splitting of surface-bound H2O2 into 2 surface-bound OH fragments on iridium(111) with a pre-existing chlorine coverage of 7.8 atoms per nm², 1.03 nm² cell by harmonic transition-state theory on RPBE//rev-vdW-DF2 (remark: the layer rearranges into a higher form than its reference, and a lower one may exist; the saddle has no imaginary mode on a rigid slab; the search may have missed a lower arrangement of the layer; the saddle is mainly another motion than the bond's breaking) → 300 °C reverse rate constant per site at unit coverages, log10(k/s⁻¹) -4.6
the reaction RhCl(CO)2* + B* → Rh(CO)2* + BCl* on Rh(111) by harmonic transition-state theory on RPBE//rev-vdW-DF2 (remark: a ligand is bound by another atom than usual) → 300 °C reverse rate constant per site at unit coverages, log10(k/s⁻¹) 4.9
reaction SiHN(C(CH3)(NCH(CH3)2))(CH(CH3)2)* → SiN(C(CH3)(NCH(CH3)2))(CH(CH3)2)* + H* at the Ni/Si-terminated NiSi(010) surface, with lattice constants b < a < c by harmonic transition-state theory on optB88-vdW//rev-vdW-DF2 (remark: the same calculation in rev-vdW-DF2 missed its lab check on barriers; the surface itself rearranges) → 300 °C reverse rate constant per site at unit coverages, log10(k/s⁻¹) 4.6
Mo(NH3)I3* → Mo(NH2)I3* + H* on the Mo/N-terminated β-Mo2N(001) surface by harmonic transition-state theory on r2SCAN+rVV10//rev-vdW-DF2 (remark: the same calculation in rev-vdW-DF2 missed its lab check on barriers; the program warned about an electronic state; close to its periodic image, so may depend on the cell's size; may include the slab's own magnetism; only an estimate, as no saddle converged) → 300 °C reverse rate constant per site at unit coverages, log10(k/s⁻¹) -2.1
the reaction SiH4* + Cl* → SiH3* + HCl* on Ni-terminated δ-Ni2Si(100) (axes b < a < c) precovered with 5.7 Cl per nm², 1.05 nm² cell by harmonic transition-state theory on RPBE//rev-vdW-DF2 (remark: an adsorbed state may be short-lived; the barrier may be too high, as the path starts above the reactants' lowest state) → 300 °C reverse rate constant per site at unit coverages, log10(k/s⁻¹) 2.2
reaction Ru(CH3C(O)CHC(CH2)O)(acac)(CO)2* → Ru(acac)(CO)2* + CH3C(O)CHC(CH2)O* on Ru(0001), acac: acetylacetonate by harmonic transition-state theory on optB88-vdW//rev-vdW-DF2 (remark: the same calculation in rev-vdW-DF2 missed its lab check on barriers; a ligand is bound by another atom than usual; the barrier may be far too high, as the top wasn't joined to the reactant; no saddle, as the path falls straight to the products) → 300 °C reverse rate constant per site at unit coverages, log10(k/s⁻¹) 5.2
dissociation of adsorbed CH3CH2I into adsorbed CH2CH2I and H on I-precovered Mo(110) (5.3 I atoms per nm²), 1.12 nm² cell by harmonic transition-state theory on optB88-vdW//rev-vdW-DF2 (remark: the same calculation in rev-vdW-DF2 missed its lab check on clean surfaces' barriers; the layer rearranges into a higher form than its reference, and a lower one may exist; the barrier may be too high, as the path starts above the reactants' lowest state; the saddle is mainly another motion than the bond's breaking; further bonds break past the saddle) → 300 °C reverse rate constant per site at unit coverages, log10(k/s⁻¹) 12.7
dissociation of adsorbed Si3H8 into adsorbed SiH3SiH2 and SiH3 on the Si-terminated (112) surface of tetragonal WSi2 carrying 12.9 O atoms per nm², 1.24 nm² cell by harmonic transition-state theory on RPBE//rev-vdW-DF2 (remark: the surface itself rearranges; the layer rearranges into a higher form than its reference, and a lower one may exist; may include a further rebuilding of the surface; a lower path may have been missed; no saddle, and the path may rise further) → 300 °C reverse rate constant per site at unit coverages, log10(k/s⁻¹) -6.9, log₁₀ of the reaction probability per gas-surface collision at 300 °C, without blocking by the layer -32.9